KMgF3(110) [Pm-3m]/CuGaS2(101) [I-42d] interface
functional: r2SCAN+rVV10
work of separation (WoS): 0.754 J/m^2
closest atomic contact across the interface: 1.94 Å
potential step due to the interface dipole: -1.63 eV

TiN(001) on Si-ended La2SiO5(010) (X1 oxyorthosilicate structure)
functional: r2SCAN+rVV10
remark: this method failed a lab check: a work of adhesion's change between two substrates
interfacial cleavage energy: 1.09 J/m^2
Wad (capped at 2γ_metal): 1.09 J/m^2
wetting angle θ: 113 °

Ti2InN(0001) [P63/mmc]/TiC(100) [Fm-3m] interface
functional: r2SCAN+rVV10
work of separation (WoS): 4.14 J/m^2
closest atomic contact across the interface: 2.16 Å
contact potential difference Φ(Ti2InN) − Φ(TiC): 0.274 eV

MoS2(0001) [P63/mmc]/InGaO3(0001) [P63/mmc] interface
functional: r2SCAN+rVV10
work of separation (WoS): 0.297 J/m^2
closest atomic contact across the interface: 3.13 Å
potential step due to the interface dipole: -0.248 eV

TiNb3O6(11-20) [R-3]/CuInS2(101) [I-42d] interface, coincidence cell 2
functional: r2SCAN+rVV10
work of separation (WoS): 0.683 J/m^2
closest atomic contact across the interface: 2.22 Å
potential step due to the interface dipole: -0.516 eV

Al(110) [Fm-3m]/Sr2Nb2O7(010) [Cmc21] interface
functional: r2SCAN+rVV10
remark: this method failed a lab check: work of separation
work of separation (WoS): 1.59 J/m^2

AlB2(0001) [P6/mmm]/W(111) [Im-3m] interface
functional: r2SCAN+rVV10
work of separation (WoS): 4.35 J/m^2
closest atomic contact across the interface: 2.54 Å
contact potential difference Φ(AlB2) − Φ(W): 0.288 eV

BaZnOS(010) [Cmcm]/SrS(100) [Fm-3m] interface
functional: r2SCAN+rVV10
work of separation (WoS): 0.363 J/m^2
closest atomic contact across the interface: 3.12 Å
potential step due to the interface dipole: 0.398 eV

In(101) [I4/mmm]/Pt2Si(112) [I4/mmm] interface
functional: r2SCAN+rVV10
work of separation (WoS): 2.09 J/m^2
closest atomic contact across the interface: 2.78 Å
contact potential difference Φ(In) − Φ(Pt2Si): -1.33 eV

CaF2(110) [Fm-3m]/ZnO(11-20) [P63mc] interface, coincidence cell 3
functional: r2SCAN+rVV10
work of separation (WoS): 0.748 J/m^2
closest atomic contact across the interface: 2.00 Å
potential step due to the interface dipole: -1.19 eV

Hf5Te4(100) [I4/m]/Ga2O3(01-12) [R-3c] interface
functional: r2SCAN+rVV10
remark: this method failed a lab check: work of separation
work of separation (WoS): 0.972 J/m^2

P-3m1 BaMg2As2(10-11) on P3121 Se(10-10), fit 2
functional: r2SCAN+rVV10
work of separation (WoS): 0.463 J/m^2
closest atomic contact across the interface: 2.41 Å
potential step due to the interface dipole: -0.986 eV

Ho2O2Se(0001) [P-3m1]/CaMg2As2(0001) [P-3m1] interface
functional: r2SCAN+rVV10
work of separation (WoS): 0.795 J/m^2
closest atomic contact across the interface: 2.09 Å
potential step due to the interface dipole: -0.268 eV

W5Si3(110) [I4/mcm]/Al2TiO5(010) [Cmcm] interface
functional: r2SCAN+rVV10
remark: this method failed a lab check: work of separation
work of separation (WoS): 1.46 J/m^2

W(110) [Im-3m]/BaAl2Te4(100) [P4/nbm] interface
functional: r2SCAN+rVV10
remark: this method failed a lab check: work of separation
work of separation (WoS): 2.00 J/m^2

PbZrO3(100) [Pbam]/LaCuOSe(102) [P4/nmm] interface
functional: r2SCAN+rVV10
work of separation (WoS): 1.19 J/m^2
closest atomic contact across the interface: 2.13 Å
potential step due to the interface dipole: -0.0697 eV